At the transition-state theory on optB88-vdW//r2SCAN+rVV10 level, the reaction Mo(CO)6 → Mo(CO)5* + CO* at a full inhibitor layer of pivalic acid (bound by tBuCOOH → C5H9O2* + ½ H2; 3.9 per nm²), less one molecule per cell, on clean (100)-oriented TiN surface (10 Pa gas pressure, 1.78 nm² cell) (remark: not checked against measurements; its electronic state is in doubt; with estimated vibrations) shows an activation energy of the reaction from the adsorbed state, from the local Arrhenius slope at 250 °C of 2.80 eV, a log10 of the first-order rate constant for reaction of the adsorbed species, in s⁻¹, at 250 °C of -16.3 and a base-10 logarithm of the reverse rate coefficient in s⁻¹ at 250 °C of -7.4.
According to transition-state theory on ωB97M-V//r2SCAN+rVV10, the reaction [C4H10O3Si]H* + Hf(NMe2)4 → [C4H10O3Si]Hf(NMe2)3* + HNMe2 (Hf(NMe2)4 = tetrakis(dimethylamido)hafnium) at a full inhibitor layer of butyltrihydroxysilane (bound by Si(nBu)(OH)3 + OH* → SiC4H11O3* + H2O; 4.2 per nm²), less one molecule per cell, on a-HfO₂ (6.7 OH/nm²) (10 Pa gas pressure, 1.19 nm² cell) (remark: not checked against measurements; one patch of a glass that a learned potential made; the reference layer relaxed to a lower form; with estimated vibrations) has an activation energy of the reaction from the adsorbed state, from the local Arrhenius slope at 250 °C of 0.05 eV, a log10 of the first-order rate constant for reaction of the adsorbed species, in s⁻¹, at 250 °C of 9.9, a base-10 logarithm of the reverse rate coefficient in s⁻¹ at 250 °C of 5.7 and a base-10 logarithm of the reactive sticking coefficient, 250 °C of -0.4.
According to transition-state theory on r2SCAN+rVV10, the reaction O-H* + Al(iBu)3 → O-Al(iBu)2* + isobutane (Al(iBu)3 = triisobutylaluminium) at a full inhibitor layer of (dimethylamino)trimethylsilane (bound by SiMe3(NMe2) + H* → SiC3H9* + C2H7N; 0.7 per nm²) on SiOCH, modeled as methylated amorphous SiO₂ with 2.8 Si-CH₃ and 1.4 OH per nm² (10 Pa gas pressure, 1.45 nm² cell) (remark: not checked against measurements; one patch of a glass that a learned potential made; the slab may have a lower form; with estimated vibrations) has an activation energy of the reaction from the adsorbed state, from the local Arrhenius slope at 250 °C of 1.38 eV, a log10(ν / s⁻¹) of the reaction out of the adsorbed state at 250 °C of 11.7, a log10 of the first-order rate constant for reaction of the adsorbed species, in s⁻¹, at 250 °C of -1.6, a base-10 logarithm of the reverse rate coefficient in s⁻¹ at 250 °C of -11.0 and a base-10 logarithm of the reactive sticking coefficient, 250 °C of -14.1.
At the transition-state theory on rev-vdW-DF2//r2SCAN+rVV10 level, the reaction Ru(EtCp)2 → C14H17Ru* + H* (by C-H scission; Ru(EtCp)2 = bis(ethylcyclopentadienyl)ruthenium) at a full inhibitor layer of benzoic acid (bound by PhCOOH → C7H5O2* + ½ H2; 1.9 per nm²) on Ru(0001) (clean surface) (10 Pa gas pressure, 1.57 nm² cell) (remark: not checked against measurements; the inhibitors move aside, over an unknown barrier; with estimated vibrations) shows an activation energy of the reaction from the adsorbed state, from the local Arrhenius slope at 250 °C of 1.40 eV, a log10 of the first-order rate constant for reaction of the adsorbed species, in s⁻¹, at 250 °C of -0.7, a base-10 logarithm of the reverse rate coefficient in s⁻¹ at 250 °C of 11.8 and a base-10 logarithm of the reactive sticking coefficient, 250 °C of -12.0.
At the transition-state theory on rev-vdW-DF2//r2SCAN+rVV10 level, the reaction WF6 → WF5* + F* at a full inhibitor layer of butanethiol (bound by BuSH → C4H9S* + ½ H2; 6.1 per nm²), less one molecule per cell, on W(110) (clean surface) (10 Pa gas pressure, 1.48 nm² cell) (remark: not checked against measurements; a lower path may exist; from a constrained structure, not a true saddle; the inhibitors move aside, over an unknown barrier; the reference layer relaxed to a lower form; the top may be a constrained point on the way into the layer; with estimated vibrations) shows an activation energy of the reaction from the adsorbed state, from the local Arrhenius slope at 400 °C of 1.09 eV, a log10 of the first-order rate constant for reaction of the adsorbed species, in s⁻¹, at 400 °C of 6.2, a base-10 logarithm of the reverse rate coefficient in s⁻¹ at 400 °C of 1.6 and a log10(forward TOF / s⁻¹) at 400 °C, without the back reaction of 2.7.
According to transition-state theory on r2SCAN+rVV10, the reaction Ru(chd)(CO)3 → Ru(chd)(CO)2* + CO (Ru(chd)(CO)3 = tricarbonyl(1,3-cyclohexadiene)ruthenium) on OH-terminated disordered RuO₂ layer on Ru(0001) at 3.8 OH/nm², modelling native ruthenium oxide (10 Pa gas pressure, 1.57 nm² cell) (remark: this method missed its lab check on sticking probabilities; a lower, reacted state exists; a structure isn't fully relaxed; one patch of a glass that a learned potential made; other bonds change too; with estimated vibrations) has an activation energy of the reaction from the adsorbed state, from the local Arrhenius slope at 250 °C of 0.63 eV, a log10(ν / s⁻¹) of the reaction out of the adsorbed state at 250 °C of 11.9, a log10 of the first-order rate constant for reaction of the adsorbed species, in s⁻¹, at 250 °C of 5.8, a base-10 logarithm of the reverse rate coefficient in s⁻¹ at 250 °C of 11.2 and a base-10 logarithm of the reactive sticking coefficient, 250 °C of -3.0.
At the transition-state theory on r2SCAN+rVV10 level, the reaction [C6H5N]H* + Hf(NMe2)4 → [C6H5N]Hf(NMe2)3* + HNMe2 (Hf(NMe2)4 = tetrakis(dimethylamido)hafnium) at a full inhibitor layer of aniline (bound by aniline + OH* → C6H6N* + H2O; 3.3 per nm²) on hydroxyl-covered hexagonal La₂O₃(0001) (OH coverage 10.0 nm⁻²) (10 Pa gas pressure, 1.20 nm² cell) (remark: not checked against measurements; a higher saddle may lie on the way; an unconfirmed saddle; other bonds change too; the slab has a lower form; the surface has many forms, and lower ones may exist; the true top may be higher; with estimated vibrations) shows an activation energy of the reaction from the adsorbed state, from the local Arrhenius slope at 250 °C of 1.49 eV, a log10(ν / s⁻¹) of the reaction out of the adsorbed state at 250 °C of 10.5, a log10 of the first-order rate constant for reaction of the adsorbed species, in s⁻¹, at 250 °C of -3.9 and a base-10 logarithm of the reactive sticking coefficient, 250 °C of -20.3.
At the transition-state theory on HSE06-D3(BJ)//r2SCAN+rVV10 level, the reaction C10H23OSi* + H2 → C10H24OSi + H* at a full inhibitor layer of (dimethylamino)dimethyl(octyl)silane (bound by SiMe2(nOct)(NMe2) + H* → SiC10H23* + C2H7N; 2.7 per nm²) on a-Al₂O₃ (7.2 OH/nm²) (10 Pa gas pressure, 1.11 nm² cell) (remark: r2SCAN+rVV10 missed its lab check on layers' densities and losses; crowded by its periodic images; includes a surface proton's move; one patch of a glass that a learned potential made; the slab has a lower form) shows an activation energy of the reaction from the adsorbed state, from the local Arrhenius slope at 250 °C of 1.76 eV and a log10 of the first-order rate constant for reaction of the adsorbed species, in s⁻¹, at 250 °C of -5.4.
According to transition-state theory on r2SCAN+rVV10, the reaction Ru(EtCp)* + H2 → RuH(EtCp)* + H* (with that H on an atom that held the fragment) on β-Si3N4(0001) with 6.0 OH and 6.0 NH per nm², carrying the product of O-H* + Ru(EtCp)(NC4H4) → O-Ru(EtCp)* + pyrrole (10 Pa gas pressure, 1.50 nm² cell) (remark: not checked against measurements; the slab has a lower form) has an activation energy of the reaction from the adsorbed state, from the local Arrhenius slope at 250 °C of 0.99 eV, a log10(ν / s⁻¹) of the reaction out of the adsorbed state at 250 °C of 12.9, a log10 of the first-order rate constant for reaction of the adsorbed species, in s⁻¹, at 250 °C of 3.4, a base-10 logarithm of the reverse rate coefficient in s⁻¹ at 250 °C of 8.8 and a log10(forward TOF / s⁻¹) at 250 °C, without the back reaction of -1.6.
At the transition-state theory on optB88-vdW//r2SCAN+rVV10 level, the reaction Mo(CO)6 → Mo(CO)5* + CO on hydroxylated rutile SnO2(110), with 4.7 terminal OH and 4.7 bridging OH per nm² (1.29 nm² cell, gas at 10 Pa) (remark: r2SCAN+rVV10 missed its lab check on sticking probabilities; sensitive to the slab's thickness) shows an activation energy of the reaction from the adsorbed state, from the local Arrhenius slope at 250 °C of 1.14 eV, a log10 of the first-order rate constant for reaction of the adsorbed species, in s⁻¹, at 250 °C of 2.1, a base-10 logarithm of the reverse rate coefficient in s⁻¹ at 250 °C of 9.6 and a base-10 logarithm of the reactive sticking coefficient, 250 °C of -10.7.
According to transition-state theory on optB88-vdW//r2SCAN+rVV10, the reaction O-H* + Hf(NMe2)4 → O-Hf(NMe2)3* + HNMe2 (Hf(NMe2)4 = tetrakis(dimethylamido)hafnium) at a full inhibitor layer of bis(dimethylamino)dimethylsilane (bound by SiMe2(NMe2)2 + H* → SiC4H12N* + C2H7N; 2.0 per nm²), less one molecule per cell, on a-MoO₃ with 4.1 OH/nm² (Mo native oxide model) (10 Pa gas pressure, 1.46 nm² cell) (remark: not checked against measurements; from a constrained structure, not a true saddle; its electronic state is in doubt; one patch of a glass that a learned potential made; with estimated vibrations) has an activation energy of the reaction from the adsorbed state, from the local Arrhenius slope at 250 °C of 0.33 eV, a log10 of the first-order rate constant for reaction of the adsorbed species, in s⁻¹, at 250 °C of 10.4, a base-10 logarithm of the reverse rate coefficient in s⁻¹ at 250 °C of 1.3 and a base-10 logarithm of the reactive sticking coefficient, 250 °C of 0.0.
According to transition-state theory on optB88-vdW//r2SCAN+rVV10, the reaction MoCl5 → MoCl4* + Cl* at a full inhibitor layer of ethanol (bound by EtOH → C2H5O* + H*; 5.1 per nm²) on clean C54-TiSi₂(001) surface (10 Pa gas pressure, 1.57 nm² cell) (remark: not checked against measurements; from a constrained structure, not a true saddle; the adsorbed precursor is ionized, so this holds only at about one per cell; the inhibitors move aside, over an unknown barrier; the slab has a lower form; the top may be a constrained point on the way into the layer; with estimated vibrations) has an activation energy of the reaction from the adsorbed state, from the local Arrhenius slope at 400 °C of 0.63 eV, a log10 of the first-order rate constant for reaction of the adsorbed species, in s⁻¹, at 400 °C of 7.4 and a log10(forward TOF / s⁻¹) at 400 °C, without the back reaction of 3.9.
At the transition-state theory on rev-vdW-DF2//r2SCAN+rVV10 level, the reaction SiMe2(NMe2)2 → SiMe2(NMe2)* + NMe2* (SiMe2(NMe2)2 = bis(dimethylamino)dimethylsilane) on bare cubic TaN(100), distorted (10 Pa gas pressure, 1.54 nm² cell) (remark: this method missed its lab check on sticking probabilities; a structure isn't fully relaxed; its electronic state is in doubt; the ideal slab's distortion is peculiar to this cell) shows an activation energy of the reaction from the adsorbed state, from the local Arrhenius slope at 250 °C of 0.07 eV, a log10 of the first-order rate constant for reaction of the adsorbed species, in s⁻¹, at 250 °C of 12.6, a base-10 logarithm of the reverse rate coefficient in s⁻¹ at 250 °C of 11.6 and a log10(forward TOF / s⁻¹) at 250 °C, without the back reaction of 4.3.
At the transition-state theory on optB88-vdW//r2SCAN+rVV10 level, the reaction Ru(EtCp)2 → C14H17Ru* + H* (by C-H scission; Ru(EtCp)2 = bis(ethylcyclopentadienyl)ruthenium) at a full inhibitor layer of octylphosphonic acid (bound by OctPO3H2 → PC8H18O3* + ½ H2; 5.4 per nm²), less one molecule per cell, on bare Cu(111) (1.48 nm² cell, gas at 10 Pa) (remark: not checked against measurements; from a constrained structure, not a true saddle; the inhibitors move aside, over an unknown barrier; the reference layer relaxed to a lower form; with estimated vibrations) shows an activation energy of the reaction from the adsorbed state, from the local Arrhenius slope at 250 °C of 3.55 eV, a log10 of the first-order rate constant for reaction of the adsorbed species, in s⁻¹, at 250 °C of -20.3 and a base-10 logarithm of the reactive sticking coefficient, 250 °C of -33.4.
According to transition-state theory on ωB97M-V//r2SCAN+rVV10, the reaction Mo(CO)6 → Mo(CO)5* + CO on H-passivated Ge(100)-2×1 with each dimer atom bonded to one H (10 Pa gas pressure, 1.28 nm² cell) (remark: r2SCAN+rVV10 missed its lab check on sticking probabilities) has an activation energy of the reaction from the adsorbed state, from the local Arrhenius slope at 250 °C of 1.29 eV, a log10 of the first-order rate constant for reaction of the adsorbed species, in s⁻¹, at 250 °C of 1.2, a base-10 logarithm of the reverse rate coefficient in s⁻¹ at 250 °C of 5.6 and a base-10 logarithm of the reactive sticking coefficient, 250 °C of -11.3.
At the transition-state theory on rev-vdW-DF2//r2SCAN+rVV10 level, the reaction MoCl5 → MoCl4* + Cl* at a full inhibitor layer of (dimethylamino)dimethyl(octyl)silane (bound by SiMe2(nOct)(NMe2) → SiC12H28N* + ½ H2; 2.6 per nm²) on Mo(110) (clean surface) (10 Pa gas pressure, 1.54 nm² cell) (remark: not checked against measurements; each molecule is taken to wait as the bound ion; from a constrained structure, not a true saddle; the adsorbed precursor is ionized, so this holds only at about one per cell; with estimated vibrations) shows an activation energy of the reaction from the adsorbed state, from the local Arrhenius slope at 400 °C of 1.60 eV, a log10 of the first-order rate constant for reaction of the adsorbed species, in s⁻¹, at 400 °C of 0.0 and a log10(forward TOF / s⁻¹) at 400 °C, without the back reaction of 0.0.
According to transition-state theory on rev-vdW-DF2//r2SCAN+rVV10, the reaction MoOCl4 → MoCl4* + O* on clean (110)-oriented NiAl surface (10 Pa gas pressure, 0.92 nm² cell) (remark: this method missed its lab check on sticking probabilities; a higher saddle may lie on the way) has an activation energy of the reaction from the adsorbed state, from the local Arrhenius slope at 250 °C of 0.48 eV, a log10 of the first-order rate constant for reaction of the adsorbed species, in s⁻¹, at 250 °C of 7.9, a base-10 logarithm of the reverse rate coefficient in s⁻¹ at 250 °C of 7.0 and a log10(forward TOF / s⁻¹) at 250 °C, without the back reaction of 4.2.
At the transition-state theory on rev-vdW-DF2//r2SCAN+rVV10 level, the reaction N-H* + MoCl5 → N-MoCl4* + HCl on Si(100)-(2×1), with one NH2 and one H on each dimer, and every NH2 on the same side of the row (1.18 nm² cell, gas at 10 Pa) (remark: this method missed its lab check on sticking probabilities; a higher saddle may lie on the way; includes a rearrangement of the surface; the adsorbed molecule has a nearly broken bond; the saddle covers only part of the step; the saddle may be that of another motion) shows an activation energy of the reaction from the adsorbed state, from the local Arrhenius slope at 250 °C of 0.41 eV and a log10 of the first-order rate constant for reaction of the adsorbed species, in s⁻¹, at 250 °C of 7.7.
At the transition-state theory on r2SCAN+rVV10 level, the reaction Ru(EtCp)* + H2 → RuH(EtCp)* + H* (with that H on an atom that held the fragment) on amorphous Ta₂O₅ with adsorbed O-Ru(EtCp)* (OH density 4.7 per nm²) from the reaction of Ru(EtCp)(dmpd) with O-H* that releases dimethylpentadiene (Hdmpd) (10 Pa gas pressure, 1.27 nm² cell) (remark: not checked against measurements; a bond of the adsorbed molecule is much longer than in the gas; one patch of a glass that a learned potential made; the precursor's own reaction is doubtful; the slab has a lower form) shows an activation energy of the reaction from the adsorbed state, from the local Arrhenius slope at 250 °C of 1.16 eV, a log10(ν / s⁻¹) of the reaction out of the adsorbed state at 250 °C of 13.0, a log10 of the first-order rate constant for reaction of the adsorbed species, in s⁻¹, at 250 °C of 1.8 and a log10(forward TOF / s⁻¹) at 250 °C, without the back reaction of -4.5.
At the transition-state theory on rev-vdW-DF2//r2SCAN+rVV10 level, the reaction Ru(tmm)(CO)3 → Ru(tmm)(CO)2* + CO (Ru(tmm)(CO)3 = tricarbonyl(trimethylenemethane)ruthenium) on 4H-SiC(0001), with one H on each top Si atom (0.98 nm² cell, gas at 10 Pa) (remark: this method missed its lab check on sticking probabilities; on the hexagonally stacked one of this polytype's two terraces) shows an activation energy of the reaction from the adsorbed state, from the local Arrhenius slope at 250 °C of 1.88 eV, a log10 of the first-order rate constant for reaction of the adsorbed species, in s⁻¹, at 250 °C of -4.1, a base-10 logarithm of the reverse rate coefficient in s⁻¹ at 250 °C of 6.3 and a base-10 logarithm of the reactive sticking coefficient, 250 °C of -18.9.